Simulation summary

Q: What does LDA (VWN) give for ordered Al0.5In0.5GaO3 (R3) (remark: doubtful: it includes the strain energy of another functional's geometry)?
A: The energy of mixing ΔE_mix (reference states: AlGa3O6 and AlIn3O6, both in space group R3) is 13.08 meV per atom.

Q: What does DFT (PBEsol) give for Mn substituting for Hf in C15 HfZn2 (Fd-3m) (1 in 8) (remark: doubtful)?
A: The density of states within about 0.4 eV of the Fermi energy is 0.770 states/eV per atom.

Task: estimate the PBE+D4 result for the KTlCl2(10-10) surface (P-3m1) (15.0 Å film) (remark: doubtful: it includes the strain energy of another functional's geometry).
Answer: surface energy per unit area 0.2 J/m^2

Q: What does DFT (PBEsol) give for ScBiO2Se (Cmcm) (remark: doubtful: the cell and its end members may not have kept one structure)?
A: The energy of mixing ΔE_mix (reference states: Bi2O2Se and Sc2O2Se, both in space group I4/mmm) is 39.38 meV per atom.

Task: estimate the DFT (PBEsol) result for the (001) surface of V2NbTa2C5 (Immm) (7.7 Å film).
Answer: surface energy per unit area 3.8 J/m^2

Task: estimate the r2SCAN meta-GGA result for a neutral Cu-site vacancy (V_{Cu}) in Cu3TeS3Cl (R3m) (32-atom cell, from the pure elements).
Answer: ΔEf 0.6 eV

Task: estimate the DFT (PBEsol) result for the L10 CoNi(110) surface (3.4 Å film).
Answer: density of states within about 0.2 eV of the Fermi energy 1.356 states/eV per atom, spin polarization ratio near the Fermi energy -74.38 % and largest single-site spin moment (m_max) 1.917 μB

Task: estimate the DFT (PBE) result for a neutral O vacancy (4-fold site) in Cs3ScV2O8 (P-3m1) (28-atom cell, from the pure elements).
Answer: ΔEf 5.2 eV

Task: estimate the r2SCAN meta-GGA result for a substitutional P impurity at the Si site (P_{Si}) (site 3 of 3) in ordered Ge0.25Si0.75 (P-6m2) (16.7% P).
Answer: lattice parameter a 3.909 Å, lattice parameter c 12.45 Å, mean dopant–neighbour distance over the 4 closest atoms 2.353 Å and atomic volume change ΔΩ/Ω0 -0.488 %

Q: What does r2SCAN meta-GGA give for a neutral Ta-on-V antisite in Ti2TaVSi4 (Pmm2) (32-atom cell, from the pure elements)?
A: The ΔEf is 0.1 eV.

Q: What does PBE+D3(BJ) give for the Na2S(110) surface (Fm-3m) (15.8 Å film)?
A: The calculated lowest direct bandgap is 2.502 eV.

Q: What does rev-vdW-DF2 give for a sheet of BP (P63/mmc) (3 layers)?
A: The ionization potential is 5.3 eV.

Q: What does PBEsol+D3(BJ) give for La8O4Se3S5 (P1) (remark: doubtful)?
A: The electron effective mass m* is 1.35 m₀.

Q: What does PBE+D3(BJ) give for a neutral La-site vacancy (V_{La}) in rock-salt LaSb (Fm-3m) (32-atom cell, Sb-rich) (remark: doubtful: it includes the strain energy of another functional's geometry)?
A: The ΔEf is 3.3 eV.

In experiments on Li2ZrF6 (P-31m), a = 4.98, c = 4.66 Å.
Task: estimate the DFT (PBEsol) result for trigonal Li2ZrF6.
Answer: lattice parameter a 4.967 Å, lattice parameter c 4.637 Å, volumetric mass density 3.672 g cm⁻³, nearest-neighbor distance averaged over all atoms 2.014 Å and shortest interatomic distance 2.013 Å

Q: What does vdW-DF-C09 give for the SnC(10-10) surface (P63mc) (6.2 Å film, hydrogen-capped)?
A: The calculated lowest direct bandgap is 2.359 eV.